We ran DFT-r2SCAN on Hf on Si's site next to Mg on Si's site in beta-Si3N4 in P63/m (charge -2) and found that its Bader charge of N (one atom 3.3 Å from the defect's centre) is -2.17 e, its Bader charge of Si (mean over 2 atoms 3.4 Å from the defect's centre) is 3.09 e, its Bader charge of Si (one atom 3.8 Å from the defect's centre) is 3.08 e and its Bader charge of Si (mean over 2 atoms 4.3 Å from the defect's centre) is 3.08 e.

When a surface N atom (bonded to 2 Al, and to Mo of the adsorbate; 0.2 Å above the adsorbate-free surface's top heavy atom) beside reacted MoF6 (split into F4Mo (on Al and N) and 2 × F (on Al)) on clean AlN(101̄0) surface (adsorbate coverage of 1.08 per nm²) is calculated with r2SCAN on r2SCAN+rVV10 geometries (remark: other products may be lower; less sure, as electrons probably drifted into a level that the hole pulls down), the Bader charge of N (with the core hole, counting its charge) is -1.21 e.